RPBE gives the (001) face of lanthanum iridium silicide (LaIr2Si) in I4_1/amd an adsorption energy of H by RPBE of -0.27 eV, an adsorption energy of CO by RPBE of -1.66 eV and an adsorption energy of H less that of CO by RPBE of 1.39 eV.
RPBE predicts that the (112) surface of NiPt5GaAl in P4/mmm has an adsorption energy of H by RPBE of -0.49 eV, an adsorption energy of OH by RPBE of 0.08 eV and an adsorption energy of H less that of OH by RPBE of -0.58 eV.
RPBE predicts that the (10-1) surface of Ca4Cu3Ga in Pm has an adsorption energy of H by RPBE of -0.26 eV.
RPBE gives the (112) face of intermetallic TiCuAuIn in I-4m2 an adsorption energy of H by RPBE of -0.25 eV.
RPBE predicts that the (10-10) face of molybdenum nitride (Mo3N2) in P6_3/mmc (slab: large) has an adsorption energy of H by RPBE of -1.00 eV, an adsorption energy of N by RPBE of -2.03 eV and an adsorption energy of H less that of N by RPBE of 1.03 eV.
RPBE gives the (111) surface of L12 TiPt3 in Pm-3m (slab: large) an adsorption energy of H by RPBE of -0.42 eV, an adsorption energy of CO by RPBE of -1.25 eV and an adsorption energy of H less that of CO by RPBE of 0.83 eV.
RPBE gives rhodium titanium telluride (Rh4Ti3Te4) in I-42m an adsorption energy of H by RPBE of -0.65 eV.
RPBE gives the (001) face of intermetallic ZrW4Cu in P4/nmm (slab: large) an adsorption energy of H by RPBE of -0.62 eV, an adsorption energy of N by RPBE of -3.14 eV and an adsorption energy of H less that of N by RPBE of 2.52 eV.
RPBE gives the (001) face of intermetallic RhPdAuIn2 in Pmc2_1 (remark: relaxed again to an a axis 12% longer than its try's) an adsorption energy of H by RPBE of -0.16 eV.
RPBE gives the (0001) face of intermetallic Li7NiSn3 in R3m an adsorption energy of H by RPBE of -0.12 eV.
RPBE predicts that the (101) surface of Ta7WSi16 in I4/mmm has an adsorption energy of H by RPBE of -0.38 eV, an adsorption energy of N by RPBE of -1.22 eV and an adsorption energy of H less that of N by RPBE of 0.84 eV.
RPBE predicts that the (100) face of ruthenium zinc germanide (Ru3ZnGe2) in Cmmm has an adsorption energy of H by RPBE of -0.50 eV, an adsorption energy of S by RPBE of -1.53 eV and an adsorption energy of H less that of S by RPBE of 1.03 eV.
RPBE predicts that the (10-11) surface of GaRh12Sb11Se12 in P3 has an adsorption energy of H by RPBE of -0.04 eV.
RPBE gives the (110) face of full-Heusler Co2MnGe (slab: large) an adsorption energy of H by RPBE of -0.75 eV, an adsorption energy of CH3 by RPBE of 0.54 eV and an adsorption energy of H less that of CH3 by RPBE of -1.29 eV.
RPBE predicts that the (10-1) face of tugarinovite (MoO2) has an adsorption energy of H by RPBE of 0.03 eV.
RPBE predicts that the (001) face of titanium nitride (Ti33N40) in P4/m (slab: large) has an adsorption energy of H by RPBE of -0.65 eV.
RPBE predicts that the (001) face of intermetallic RhCu12Ga3 in P4/mmm has an adsorption energy of H by RPBE of 0.16 eV, an adsorption energy of CH3 by RPBE of 0.61 eV and an adsorption energy of H less that of CH3 by RPBE of -0.46 eV.
RPBE gives the (110) surface of Cs2Au in P42/mnm (slab: large) (remark: relaxed again to a volume 17% larger than its try's) an adsorption energy of H by RPBE of -0.04 eV, an adsorption energy of CH3 by RPBE of 0.78 eV and an adsorption energy of H less that of CH3 by RPBE of -0.82 eV.
RPBE gives the (001) face of magnesium titanium oxide (MgTi5O10) in P2_1/m an adsorption energy of H by RPBE of 0.31 eV.
RPBE predicts that the (001) surface of Ni3Al2 in P-1 has an adsorption energy of H by RPBE of -0.39 eV, an adsorption energy of OH by RPBE of -0.42 eV and an adsorption energy of H less that of OH by RPBE of 0.04 eV.
RPBE gives the (010) face of intermetallic CoBi3 in P2_1/c an adsorption energy of H by RPBE of 0.53 eV, an adsorption energy of S by RPBE of 0.11 eV and an adsorption energy of H less that of S by RPBE of 0.42 eV.
RPBE predicts that the (100) surface of Ho5Ru2Te2 in Cmce has an adsorption energy of H by RPBE of -0.45 eV, an adsorption energy of CO by RPBE of -0.67 eV and an adsorption energy of H less that of CO by RPBE of 0.22 eV.
RPBE predicts that the (010) surface of TiWMnCo3Ge3 in Pmn21 has an adsorption energy of H by RPBE of -0.46 eV, an adsorption energy of O by RPBE of -0.32 eV and an adsorption energy of H less that of O by RPBE of -0.13 eV.
RPBE predicts that the (111) face of intermetallic LiNiSn in F-43m has an adsorption energy of H by RPBE of -0.37 eV.